Simulation summary

With HSE06, we obtain for ordered YHf$_{0.75}$Zr$_{0.25}$As in #12 an atomic volume of 22 Å3/atom.
Calculations on Ag$_2$Zn$_2$TeO$_6$ in #12 with PBEsol yield an atomic volume of 14 Å3/atom.
Calculations on ordered AlP$_{0.5}$As$_{0.5}$ in #156 (at 2 GPa) with GFN1-xTB (tight binding) yield an atomic volume of 21 Å3/atom.
Calculations on CdZn3SeS3 in Amm2 with PBEsol yield an atomic volume of 21 Å3/atom.
Calculations on TiGaSi (titanium gallium silicide) in #63 (at 3 GPa) with LDA yield an atomic volume of 14 Å3/atom.
Calculations on HfRu2Ti in P4/mmm with mBEEF yield an atomic volume of 15 Å3/atom.
Calculations on Ti4AsInN2 in P-6m2 with optB88-vdW yield an atomic volume of 14 Å3/atom.
With r2SCAN, we obtain for defect stannite ZnGa2Se4 in I-42m an atomic volume of 24 Å3/atom.